According to HISS, the (100) surface of SrCd2Ge2 [I4/mmm] (6.7 Å film) has a work function of 4.01 eV.
According to PET-MAD-S 1.6 (machine-learned potential), a neutral vacancy on the silicon sublattice (next to 3 Ge and 1 Sn) in ordered Sn0.4Si0.2Ge0.4 [P1] (30-atom supercell, referenced to the pure elements) has a defect formation enthalpy ΔHf of 0.73 eV.
According to r2SCAN meta-GGA, a neutral vacancy on the indium sublattice (site 3 of 4) in indium gallium phosphide (In2GaP3) [Cm] (36-atom supercell, referenced to the pure elements) (remark: doubtful) has a defect formation enthalpy ΔHf of 4.42 eV.
According to PET-OMat-S (machine-learned potential), Mg3WO6 [R-3] has a bulk elastic modulus of 129 GPa.